First-principles data

Au3In2Bi (C2/m) by DFT (PBE) => average of the 8 shortest interatomic distances from the Bi site 3.034 Å